Computed values

According to r2SCAN+SOC, W2VSi2 (P4/mbm, No. 127) has an E_f of -0.13 eV per atom.
According to SevenNet-0 (machine-learned potential), Zr2Pt2GePb (R3m) has an atomic volume of 21.6 Å3/atom.
According to r²SCAN, Zr3RuPd2Al3 (P-62m, No. 189) has a ρ of 7.002 g/cc, a mean nearest-neighbour distance of 2.613 Å, a unit-cell parameter a of 6.578 Å, a length of lattice vector c of 4.231 Å and a Ru-site bond length averaged over the 9 nearest neighbours of 2.656 Å.
At the PBEsol level, Pd2Cl5F3 (Cm, No. 8) ((001) in-plane biaxial strain of -3.6%, no out-of-plane cell relaxation) shows a strain energy Es of 16.44 meV atom⁻¹ and a mean in-plane stress (negative in compression) of -4.383 GPa.